DFT results

individual Ru atom on the (0001) surface of Re by DFT (PBEsol) (remark: the same calculation in r2SCAN+rVV10 missed its lab check on metal adatoms) -> E_ad, free-atom reference (negative for exothermic adsorption) -6.589 eV
amorphous SiO2 with 4.1 OH per nm², reaction triazole → C2H2N3* + H* (by N-H scission, opening one of the surface's Si-O bonds; triazole = 1,2,4-triazole), 1.45 nm² cell, gas at 10 Pa by transition-state theory on optB88-vdW//r2SCAN+rVV10 (remark: r2SCAN+rVV10 missed its lab check on sticking probabilities; one patch of a glass that a learned potential made; the product can fall back, so it assumes a further step that takes 1 s; the slab has a lower form; with estimated vibrations) -> log10 of the net rate per site in s⁻¹ at 150 °C, ignoring competing reactions -15.9, log10 of the net rate per site in s⁻¹ at 250 °C, ignoring competing reactions -14.2, log10 of the net rate per site in s⁻¹ at 350 °C, ignoring competing reactions -14.3, log10 of the net rate per site in s⁻¹ at 450 °C, ignoring competing reactions -14.4